DFT results

Compound  Method  Closest Si(ads)–W(surf) contact [Å]  Closest O(ads)–W(surf) contact [Å]  d(C–H) in the adsorbate [Å]  d(C–Si) in the adsorbate [Å]  d(Si–O) in the adsorbate [Å]  d(O–H) in the adsorbate [Å]
Si(CH3)(OH) adsorbed on the W(110) surface  rev-vdW-DF2  2.52  2.22  1.10  1.88  1.82  0.98